Computed values

Formula	Space group	System	Theory	Density of states within about 0.4 eV of the Fermi level [states/eV per atom]
CoAg3Cu2Sn6	P-3m1	+2% uniaxial strain along [11-20]	r2SCAN+rVV10	0.426